{"compound": "gaseous SnCl2Br2", "system": "name: dibromodichlorotin", "method": "binary-encounter-Bethe (BEB) theory on Hartree-Fock orbitals with an ωB97M-V threshold", "remark": "not checked against measurements", "total electron-impact ionization cross section at 100 eV [Å²]": 15.4, "total electron-impact ionization cross section at 200 eV [Å²]": 11.7, "total electron-impact ionization cross section at 500 eV [Å²]": 6.61, "total electron-impact ionization cross section at 1000 eV [Å²]": 3.94}
{"compound": "gaseous HfCl3(OMe)", "system": "name: trichloro(methoxo)hafnium", "method": "binary-encounter-Bethe (BEB) theory on Hartree-Fock orbitals with an ωB97M-V threshold", "remark": "not checked against measurements; Hartree-Fock's electronic state may differ from DFT's", "total electron-impact ionization cross section at 100 eV [Å²]": 16.0, "total electron-impact ionization cross section at 200 eV [Å²]": 12.8, "total electron-impact ionization cross section at 500 eV [Å²]": 7.52, "total electron-impact ionization cross section at 1000 eV [Å²]": 4.56}
{"compound": "gaseous NiClBr", "system": "name: bromochloronickel", "method": "binary-encounter-Bethe (BEB) theory on Hartree-Fock orbitals with an ωB97M-V threshold", "remark": "not checked against measurements; Hartree-Fock's electronic state may differ from DFT's", "total electron-impact ionization cross section at 100 eV [Å²]": 9.41, "total electron-impact ionization cross section at 200 eV [Å²]": 7.49, "total electron-impact ionization cross section at 500 eV [Å²]": 4.52, "total electron-impact ionization cross section at 1000 eV [Å²]": 2.80}
{"compound": "gaseous CHBr3", "system": "name: tribromomethane", "method": "binary-encounter-Bethe (BEB) theory on Hartree-Fock orbitals with an ωB97M-V threshold", "remark": "not checked against measurements", "total electron-impact ionization cross section at 100 eV [Å²]": 12.8, "total electron-impact ionization cross section at 200 eV [Å²]": 9.69, "total electron-impact ionization cross section at 500 eV [Å²]": 5.47, "total electron-impact ionization cross section at 1000 eV [Å²]": 3.26}
{"compound": "gaseous CoCl2(OH2)", "system": "name: aquadichlorocobalt", "method": "binary-encounter-Bethe (BEB) theory on Hartree-Fock orbitals with an ωB97M-V threshold", "remark": "not checked against measurements; Hartree-Fock's electronic state may differ from DFT's", "total electron-impact ionization cross section at 100 eV [Å²]": 11.5, "total electron-impact ionization cross section at 200 eV [Å²]": 9.37, "total electron-impact ionization cross section at 500 eV [Å²]": 5.74, "total electron-impact ionization cross section at 1000 eV [Å²]": 3.56}
{"compound": "gaseous NiO(OH)", "system": "name: hydroxooxonickel", "method": "binary-encounter-Bethe (BEB) theory on Hartree-Fock orbitals with an ωB97M-V threshold", "remark": "not checked against measurements; its ionization threshold is unsure; Hartree-Fock's electronic state may differ from DFT's", "total electron-impact ionization cross section at 100 eV [Å²]": 5.91, "total electron-impact ionization cross section at 200 eV [Å²]": 5.41, "total electron-impact ionization cross section at 500 eV [Å²]": 3.66, "total electron-impact ionization cross section at 1000 eV [Å²]": 2.37}
{"compound": "gaseous NH2Cl", "system": "name: chloroamine", "method": "binary-encounter-Bethe (BEB) theory on Hartree-Fock orbitals with an ωB97M-V threshold", "remark": "not checked against measurements", "total electron-impact ionization cross section at 100 eV [Å²]": 5.65, "total electron-impact ionization cross section at 200 eV [Å²]": 4.49, "total electron-impact ionization cross section at 500 eV [Å²]": 2.63, "total electron-impact ionization cross section at 1000 eV [Å²]": 1.59}
{"compound": "gaseous GeH2(OH)2", "system": "name: dihydroxygermane", "method": "binary-encounter-Bethe (BEB) theory on Hartree-Fock orbitals with an ωB97M-V threshold", "remark": "not checked against measurements", "total electron-impact ionization cross section at 100 eV [Å²]": 7.03, "total electron-impact ionization cross section at 200 eV [Å²]": 5.80, "total electron-impact ionization cross section at 500 eV [Å²]": 3.51, "total electron-impact ionization cross section at 1000 eV [Å²]": 2.15}
{"compound": "gaseous IrOCl2", "system": "name: dichlorooxoiridium", "method": "binary-encounter-Bethe (BEB) theory on Hartree-Fock orbitals with an ωB97M-V threshold", "remark": "not checked against measurements; its ionization threshold is unsure; Hartree-Fock's electronic state may differ from DFT's", "total electron-impact ionization cross section at 100 eV [Å²]": 11.2, "total electron-impact ionization cross section at 200 eV [Å²]": 9.22, "total electron-impact ionization cross section at 500 eV [Å²]": 5.56, "total electron-impact ionization cross section at 1000 eV [Å²]": 3.41}
{"compound": "gaseous (SiCl3)2O", "system": "name: hexachlorodisiloxane", "method": "binary-encounter-Bethe (BEB) theory on Hartree-Fock orbitals with an ωB97M-V threshold", "remark": "not checked against measurements", "total electron-impact ionization cross section at 100 eV [Å²]": 22.1, "total electron-impact ionization cross section at 200 eV [Å²]": 17.4, "total electron-impact ionization cross section at 500 eV [Å²]": 10.1, "total electron-impact ionization cross section at 1000 eV [Å²]": 6.11}
{"compound": "gaseous HfF(OH)3", "system": "name: fluorotrihydroxohafnium", "method": "binary-encounter-Bethe (BEB) theory on Hartree-Fock orbitals with an ωB97M-V threshold", "remark": "not checked against measurements; Hartree-Fock's electronic state may differ from DFT's", "total electron-impact ionization cross section at 100 eV [Å²]": 9.69, "total electron-impact ionization cross section at 200 eV [Å²]": 8.53, "total electron-impact ionization cross section at 500 eV [Å²]": 5.44, "total electron-impact ionization cross section at 1000 eV [Å²]": 3.41}
{"compound": "gaseous AsFBr2", "system": "name: dibromofluoroarsine", "method": "binary-encounter-Bethe (BEB) theory on Hartree-Fock orbitals with an ωB97M-V threshold", "remark": "not checked against measurements", "total electron-impact ionization cross section at 100 eV [Å²]": 11.0, "total electron-impact ionization cross section at 200 eV [Å²]": 8.55, "total electron-impact ionization cross section at 500 eV [Å²]": 4.95, "total electron-impact ionization cross section at 1000 eV [Å²]": 2.98}
{"compound": "gaseous MePO3H2", "system": "name: methylphosphonic acid", "method": "binary-encounter-Bethe (BEB) theory on Hartree-Fock orbitals with an ωB97M-V threshold", "remark": "not checked against measurements", "total electron-impact ionization cross section at 100 eV [Å²]": 9.76, "total electron-impact ionization cross section at 200 eV [Å²]": 8.28, "total electron-impact ionization cross section at 500 eV [Å²]": 5.11, "total electron-impact ionization cross section at 1000 eV [Å²]": 3.16}
{"compound": "gaseous NiBr2", "system": "name: nickel dibromide", "method": "binary-encounter-Bethe (BEB) theory on Hartree-Fock orbitals with an ωB97M-V threshold", "remark": "not checked against measurements; Hartree-Fock's electronic state may differ from DFT's", "total electron-impact ionization cross section at 100 eV [Å²]": 9.94, "total electron-impact ionization cross section at 200 eV [Å²]": 7.80, "total electron-impact ionization cross section at 500 eV [Å²]": 4.66, "total electron-impact ionization cross section at 1000 eV [Å²]": 2.88}
{"compound": "gaseous SnO(OH)", "system": "name: hydroxooxotin", "method": "binary-encounter-Bethe (BEB) theory on Hartree-Fock orbitals with an ωB97M-V threshold", "remark": "not checked against measurements", "total electron-impact ionization cross section at 100 eV [Å²]": 6.42, "total electron-impact ionization cross section at 200 eV [Å²]": 5.25, "total electron-impact ionization cross section at 500 eV [Å²]": 3.17, "total electron-impact ionization cross section at 1000 eV [Å²]": 1.94}
{"compound": "gaseous AlF3(SMe2)", "system": "name: (dimethyl sulfide)trifluoroaluminium", "method": "binary-encounter-Bethe (BEB) theory on Hartree-Fock orbitals with an ωB97M-V threshold", "remark": "not checked against measurements", "total electron-impact ionization cross section at 100 eV [Å²]": 12.8, "total electron-impact ionization cross section at 200 eV [Å²]": 10.9, "total electron-impact ionization cross section at 500 eV [Å²]": 6.76, "total electron-impact ionization cross section at 1000 eV [Å²]": 4.20}
{"compound": "gaseous ReF4", "system": "name: rhenium tetrafluoride", "method": "binary-encounter-Bethe (BEB) theory on Hartree-Fock orbitals with an ωB97M-V threshold", "remark": "not checked against measurements; Hartree-Fock's electronic state may differ from DFT's", "total electron-impact ionization cross section at 100 eV [Å²]": 7.58, "total electron-impact ionization cross section at 200 eV [Å²]": 7.09, "total electron-impact ionization cross section at 500 eV [Å²]": 4.76, "total electron-impact ionization cross section at 1000 eV [Å²]": 3.05}
{"compound": "gaseous RuOCl2", "system": "name: dichlorooxoruthenium", "method": "binary-encounter-Bethe (BEB) theory on Hartree-Fock orbitals with an ωB97M-V threshold", "remark": "not checked against measurements; Hartree-Fock's electronic state may differ from DFT's; a ground state's spin is unsure", "total electron-impact ionization cross section at 100 eV [Å²]": 11.0, "total electron-impact ionization cross section at 200 eV [Å²]": 8.98, "total electron-impact ionization cross section at 500 eV [Å²]": 5.42, "total electron-impact ionization cross section at 1000 eV [Å²]": 3.32}
{"compound": "gaseous InF2I", "system": "name: difluoroiodoindium", "method": "binary-encounter-Bethe (BEB) theory on Hartree-Fock orbitals with an ωB97M-V threshold", "remark": "not checked against measurements", "total electron-impact ionization cross section at 100 eV [Å²]": 9.48, "total electron-impact ionization cross section at 200 eV [Å²]": 8.00, "total electron-impact ionization cross section at 500 eV [Å²]": 5.03, "total electron-impact ionization cross section at 1000 eV [Å²]": 3.16}
{"compound": "gaseous GaBr3(NHMe2)", "system": "name: tribromo(dimethylamine)gallium", "method": "binary-encounter-Bethe (BEB) theory on Hartree-Fock orbitals with an ωB97M-V threshold", "remark": "not checked against measurements", "total electron-impact ionization cross section at 100 eV [Å²]": 20.7, "total electron-impact ionization cross section at 200 eV [Å²]": 16.1, "total electron-impact ionization cross section at 500 eV [Å²]": 9.44, "total electron-impact ionization cross section at 1000 eV [Å²]": 5.76}
{"compound": "gaseous HN3", "system": "name: hydrazoic acid", "method": "binary-encounter-Bethe (BEB) theory on Hartree-Fock orbitals with an ωB97M-V threshold", "remark": "not checked against measurements", "total electron-impact ionization cross section at 100 eV [Å²]": 4.74, "total electron-impact ionization cross section at 200 eV [Å²]": 4.01, "total electron-impact ionization cross section at 500 eV [Å²]": 2.48, "total electron-impact ionization cross section at 1000 eV [Å²]": 1.53}
{"compound": "gaseous NbF5(AsH3)", "system": "name: (arsine)pentafluoroniobium", "method": "binary-encounter-Bethe (BEB) theory on Hartree-Fock orbitals with an ωB97M-V threshold", "remark": "not checked against measurements; Hartree-Fock's electronic state may differ from DFT's", "total electron-impact ionization cross section at 100 eV [Å²]": 11.8, "total electron-impact ionization cross section at 200 eV [Å²]": 10.5, "total electron-impact ionization cross section at 500 eV [Å²]": 6.81, "total electron-impact ionization cross section at 1000 eV [Å²]": 4.30}
{"compound": "gaseous AlCl3(CO)", "system": "name: carbonyltrichloroaluminium", "method": "binary-encounter-Bethe (BEB) theory on Hartree-Fock orbitals with an ωB97M-V threshold", "remark": "not checked against measurements", "total electron-impact ionization cross section at 100 eV [Å²]": 13.3, "total electron-impact ionization cross section at 200 eV [Å²]": 10.5, "total electron-impact ionization cross section at 500 eV [Å²]": 6.11, "total electron-impact ionization cross section at 1000 eV [Å²]": 3.69}
{"compound": "gaseous Mo(tBu)F5", "system": "name: (tert-butyl)pentafluoromolybdenum", "method": "binary-encounter-Bethe (BEB) theory on Hartree-Fock orbitals with an ωB97M-V threshold", "remark": "not checked against measurements; Hartree-Fock's electronic state may differ from DFT's", "total electron-impact ionization cross section at 100 eV [Å²]": 17.2, "total electron-impact ionization cross section at 200 eV [Å²]": 15.2, "total electron-impact ionization cross section at 500 eV [Å²]": 9.71, "total electron-impact ionization cross section at 1000 eV [Å²]": 6.10}
{"compound": "gaseous NCl3", "system": "name: nitrogen trichloride", "method": "binary-encounter-Bethe (BEB) theory on Hartree-Fock orbitals with an ωB97M-V threshold", "remark": "not checked against measurements", "total electron-impact ionization cross section at 100 eV [Å²]": 10.4, "total electron-impact ionization cross section at 200 eV [Å²]": 8.19, "total electron-impact ionization cross section at 500 eV [Å²]": 4.77, "total electron-impact ionization cross section at 1000 eV [Å²]": 2.88}
{"compound": "gaseous SnOCl2", "system": "name: dichlorooxotin", "method": "binary-encounter-Bethe (BEB) theory on Hartree-Fock orbitals with an ωB97M-V threshold", "remark": "not checked against measurements", "total electron-impact ionization cross section at 100 eV [Å²]": 10.3, "total electron-impact ionization cross section at 200 eV [Å²]": 8.12, "total electron-impact ionization cross section at 500 eV [Å²]": 4.73, "total electron-impact ionization cross section at 1000 eV [Å²]": 2.86}
{"compound": "gaseous IrF2(OH)", "system": "name: difluoro(hydroxo)iridium", "method": "binary-encounter-Bethe (BEB) theory on Hartree-Fock orbitals with an ωB97M-V threshold", "remark": "not checked against measurements; Hartree-Fock's electronic state may differ from DFT's", "total electron-impact ionization cross section at 100 eV [Å²]": 8.12, "total electron-impact ionization cross section at 200 eV [Å²]": 7.28, "total electron-impact ionization cross section at 500 eV [Å²]": 4.73, "total electron-impact ionization cross section at 1000 eV [Å²]": 2.99}
{"compound": "gaseous ZrF4(C2H4)", "system": "name: (ethylene)tetrafluorozirconium", "method": "binary-encounter-Bethe (BEB) theory on Hartree-Fock orbitals with an ωB97M-V threshold", "remark": "not checked against measurements; Hartree-Fock's electronic state may differ from DFT's", "total electron-impact ionization cross section at 100 eV [Å²]": 11.3, "total electron-impact ionization cross section at 200 eV [Å²]": 10.1, "total electron-impact ionization cross section at 500 eV [Å²]": 6.53, "total electron-impact ionization cross section at 1000 eV [Å²]": 4.13}
{"compound": "gaseous CdBr2", "system": "name: cadmium dibromide", "method": "binary-encounter-Bethe (BEB) theory on Hartree-Fock orbitals with an ωB97M-V threshold", "remark": "not checked against measurements", "total electron-impact ionization cross section at 100 eV [Å²]": 11.3, "total electron-impact ionization cross section at 200 eV [Å²]": 8.79, "total electron-impact ionization cross section at 500 eV [Å²]": 5.16, "total electron-impact ionization cross section at 1000 eV [Å²]": 3.14}
{"compound": "gaseous LaBr3", "system": "name: lanthanum tribromide", "method": "binary-encounter-Bethe (BEB) theory on Hartree-Fock orbitals with an ωB97M-V threshold", "remark": "not checked against measurements; Hartree-Fock's electronic state may differ from DFT's", "total electron-impact ionization cross section at 100 eV [Å²]": 15.9, "total electron-impact ionization cross section at 200 eV [Å²]": 11.9, "total electron-impact ionization cross section at 500 eV [Å²]": 6.65, "total electron-impact ionization cross section at 1000 eV [Å²]": 3.95}
{"compound": "gaseous SiH3Me", "system": "name: methylsilane", "method": "binary-encounter-Bethe (BEB) theory on Hartree-Fock orbitals with an ωB97M-V threshold", "remark": "not checked against measurements", "total electron-impact ionization cross section at 100 eV [Å²]": 6.92, "total electron-impact ionization cross section at 200 eV [Å²]": 5.26, "total electron-impact ionization cross section at 500 eV [Å²]": 2.97, "total electron-impact ionization cross section at 1000 eV [Å²]": 1.77}
{"compound": "gaseous SiCl2BrI", "system": "name: bromodichloroiodosilane", "method": "binary-encounter-Bethe (BEB) theory on Hartree-Fock orbitals with an ωB97M-V threshold", "remark": "not checked against measurements", "total electron-impact ionization cross section at 100 eV [Å²]": 16.1, "total electron-impact ionization cross section at 200 eV [Å²]": 12.1, "total electron-impact ionization cross section at 500 eV [Å²]": 6.79, "total electron-impact ionization cross section at 1000 eV [Å²]": 4.04}